First-principles data

| Formula | Space group | Case | Theory | Remark | Lowest optical phonon frequency at Γ (imaginary shown as negative) [cm^-1] |
|---|---|---|---|---|---|
| CuCoAl2 | Fm-3m | - | PET-OMat-S (machine-learned potential) | - | 151.0 |
| ZnSO4 | F-43m | at 1.5 GPa | PBEsol | - | -138.8 |
| graphite (C) | P6_3/mmc | biaxially strained by -0.5% in the (0001) plane | GFN1-xTB (tight binding) | - | 20.90 |
| LiZnN | F-43m | +0.8% biaxial strain in the (110) plane | PBEsol | - | 324.9 |
| Zn3S2Se | I-4m2 | -1.5% biaxial strain in the (001) plane | PBEsol | - | 69.37 |
| Pt3Hg | Pm-3m | biaxially strained by +0.8% in the (111) plane | PET-OMAD-S (machine-learned potential) | - | 99.46 |
| Al2NP | P3m1 | biaxially strained by -2.4% in the (0001) plane | PBE | - | 141.9 |
| δ′-NbN | - | - | PET-OMat-S (machine-learned potential) | - | 160.0 |
| Cu2CoSiTe4 | I-42m | - | PET-OMat-S (machine-learned potential) | not the ground state | 52.39 |
| CdZn3S3Se | P3m1 | - | PET-OMat-S (machine-learned potential) | - | 40.03 |
| Ga2AlPAs2 | I-4m2 | biaxially strained by +2% in the (001) plane | PBE | - | 82.25 |
| CuAl3 | C2/m | -1.2% strain applied along the [100] axis | PBEsol | - | 106.3 |